Formula  Symmetry  Functional  Remark  Energy of mixing from CuGaSe2 and CuGaS2 in the I-42d structure [meV/atom]
monoclinic Cu<sub>2</sub>Ga<sub>2</sub>SeS<sub>3</sub>  C2  vdW-DF3-opt2  doubtful: it includes the strain energy of another functional's geometry  4.732